{"formula": "hexagonal Sc₆MgSb₂", "sg": "P6̄2m", "xc": "r²SCAN", "wavelength (dip in reflectance) [nm]": 480, "reflectance (dip in reflectance) [%]": 37}
{"formula": "trigonal Mn₂Co₄Zn₃", "sg": "P3̄m1", "xc": "r²SCAN", "wavelength (dip in reflectance) [nm]": 580, "reflectance (dip in reflectance) [%]": 46}
{"formula": "tetragonal NiPtIn₄", "sg": "P4/mmm", "xc": "r²SCAN", "wavelength (dip in reflectance) [nm]": 540, "reflectance (dip in reflectance) [%]": 49}
{"formula": "Ca6Ni2Sn", "sg": "Immm", "xc": "r²SCAN", "wavelength (dip in reflectance) [nm]": 540, "reflectance (dip in reflectance) [%]": 48}
{"formula": "SrCa2Au3", "sg": "Cmmm", "xc": "r²SCAN", "wavelength (dip in reflectance) [nm]": 490, "reflectance (dip in reflectance) [%]": 28}
{"formula": "La4GeAsS2", "sg": "P2/m", "xc": "r2SCAN+rVV10", "wavelength (dip in reflectance) [nm]": 610, "reflectance (dip in reflectance) [%]": 27}
{"formula": "hexagonal SrLaPt₂P₂", "sg": "P6₃/mmc", "xc": "r²SCAN", "wavelength (dip in reflectance) [nm]": 460, "reflectance (dip in reflectance) [%]": 31}
{"formula": "AgAu5Sb6", "sg": "C2/m", "xc": "r²SCAN", "wavelength (dip in reflectance) [nm]": 510, "reflectance (dip in reflectance) [%]": 72}
{"formula": "tetragonal V₅Fe₃", "sg": "P4/mmm", "xc": "r²SCAN", "wavelength (dip in reflectance) [nm]": 480, "reflectance (dip in reflectance) [%]": 52}
{"formula": "tetragonal Sr₄NTe₂", "sg": "I4/mmm", "xc": "r2SCAN+rVV10", "wavelength (dip in reflectance) [nm]": 670, "reflectance (dip in reflectance) [%]": 7}
{"formula": "cubic ScRuRhSi", "sg": "F4̄3m", "xc": "r²SCAN", "wavelength (dip in reflectance) [nm]": 480, "reflectance (dip in reflectance) [%]": 37}
{"formula": "trigonal Am₂O₂Se", "sg": "P3̄m1", "xc": "r²SCAN", "wavelength (dip in reflectance) [nm]": 680, "reflectance (dip in reflectance) [%]": 5}
{"formula": "tetragonal NaAmO₂", "sg": "I4₁/amd", "xc": "r²SCAN", "wavelength (dip in reflectance) [nm]": 680, "reflectance (dip in reflectance) [%]": 0.0}
{"formula": "YAg2Zn5", "sg": "Immm", "xc": "r²SCAN", "wavelength (dip in reflectance) [nm]": 430, "reflectance (dip in reflectance) [%]": 53}
{"formula": "monoclinic Sc₄GeSeS₂", "sg": "P2/m", "xc": "r²SCAN", "wavelength (dip in reflectance) [nm]": 720, "reflectance (dip in reflectance) [%]": 32}
{"formula": "rhombohedral Sr₂RhSi", "sg": "R3m", "xc": "r2SCAN+rVV10", "wavelength (dip in reflectance) [nm]": 510, "reflectance (dip in reflectance) [%]": 41}